Calculated properties

reactant complex of the gas-phase abstraction WH2Cp2 + OH → WHCp2 + H2O, doublet spin state by r2SCAN-D4//ωB97X-D3(BJ) (remark: not checked against measurements; strong spin-orbit coupling is left out) -> enthalpy change from the free reactants at 298 K -152.7 kJ/mol
a-HfO₂ (6.7 OH/nm²), reaction Hf(NMe2)4 → HfC8H24N4(H)* (in which the surface's O-H bond parts, with what it took from the surface in brackets; Hf(NMe2)4 = tetrakis(dimethylamido)hafnium) at a full inhibitor layer of acetylacetone (enol) (bound by Hacac + OH* → C5H7O2* + H2O; 3.3 per nm²), less one molecule per cell,, slab cell with a surface area of 1.19 nm² by HSE06-D3(BJ)//r2SCAN+rVV10 (remark: not checked against measurements; from a constrained structure, not a true saddle; one patch of a glass that a learned potential made; the top may be a constrained point on the way into the layer) -> ETS relative to the separated reactants -0.35 eV, ΔETS, inhibited minus uninhibited surface, each at its best site 2.12 eV